{"formula": "In11 La3 Ni1", "sg": "No. 123", "xc": "r2SCAN meta-GGA", "remark": "metallic, and in good metals electrons carry most of the heat", "B/G": 1.94, "longitudinal sound velocity v_L [km/s]": 3.64, "shear-wave speed c_s [km/s]": 2.01, "mean sound speed [km/s]": 2.24, "Debye temperature θ_D [K]": 227, "κ_min [W/mK]": 0.49}
{"formula": "Mg3 Zr2", "sg": "No. 166", "xc": "r2SCAN meta-GGA", "Zr 4d partial density of states at the Fermi level per eV per Zr atom": 0.86}
{"formula": "La6Ge3TeSe2", "sg": "C2/m", "xc": "r2SCAN+rVV10", "L*": 62, "color coordinate a*": 1, "b* value": -5, "chroma C*": 5}
{"formula": "W2Ga2Al7", "sg": "C2/m", "xc": "r2SCAN meta-GGA", "bare intraband plasma frequency ħω_p [eV]": 3.47, "minimum principal-axis bare plasma energy ħω_p,min [eV]": 2.42, "lowest-energy plasmon [eV]": 17.77, "solar absorptance of an opaque sample [%]": 49, "luminous transmittance of a 10 nm thick film [%]": 20, "width of the hyperbolic region [eV]": 0.00}
{"formula": "Hf4CoRh3", "sg": "I4/mmm", "xc": "r2SCAN meta-GGA", "net magnetization [Bohr magnetons per atom]": 0.00}
{"formula": "C10H8N2O6V2Zn", "sg": "No. 2", "xc": "r2SCAN+rVV10", "average electron effective mass [m_0]": 13.00}
{"formula": "Cl6 Cu2 Fr1", "sg": "No. 12", "xc": "r2SCAN+rVV10", "maximum spin moment within an atomic sphere [μB]": 0.29}
{"formula": "Ga2VCl8", "sg": "C2/c", "xc": "r2SCAN+U+rVV10", "Curie–Weiss temperature [K]": -7.0}
{"formula": "Cu1 Ir6 Rh5", "sg": "No. 71", "xc": "r2SCAN meta-GGA", "D(E_F) [per eV per atom]": 1.19}
{"formula": "Cl9 Mg2 Mn1 Rb3", "sg": "No. 164", "xc": "HSE06 hybrid DFT", "computed bandgap [eV]": 5.32}
{"formula": "Ga1 Mn1 Mo2 N1", "sg": "No. 123", "xc": "r2SCAN meta-GGA", "worst-axis ρ_0λ [×10⁻¹⁶ Ω m²]": 14.1, "spin polarisation of the current [%]": -12}
{"formula": "B1 Cu2 H2 Li1 O10 P2", "sg": "No. 19", "xc": "r2SCAN meta-GGA", "hole effective mass along a [m_0]": 15, "effective hole mass parallel to b [m_0]": 50}
{"formula": "K6MgBr8", "sg": "Fm-3m", "xc": "r2SCAN+rVV10 shifted to the HSE06 gap", "direct absorption onset at α = 10 μm⁻¹ [eV]": 6.34, "direct contribution to the absorption coefficient at 589 nm [per μm]": 0.00, "ideal PCE at 0.5 μm absorber thickness (direct transitions only) [%]": 0.0}
{"formula": "Ca2 Li3 Se6 Ta1", "sg": "No. 12", "xc": "r2SCAN + SOC", "energy separation of the spin-split valence bands [meV]": 0.00, "k-linear spin-splitting coefficient of the valence band [eV Å]": 0.00, "SOC-induced conduction-band spin splitting [meV]": 0.00, "conduction band spin splitting parameter α_c [eV Å]": 0.00}
{"formula": "Ba3 Ga4 Zn2", "sg": "No. 187", "xc": "r2SCAN meta-GGA", "worst-axis ρ_0λ [×10⁻¹⁶ Ω m²]": 220, "spin polarisation of the current [%]": -6}
{"formula": "Cu3Au-type NaPb3", "xc": "r2SCAN meta-GGA", "400–700 nm absorption cross section per volume of a sphere in water in the small-particle limit [μm²/μm³]": 8.6, "700–1350 nm absorption cross section per volume of a sphere in water in the small-particle limit [μm²/μm³]": 2.5}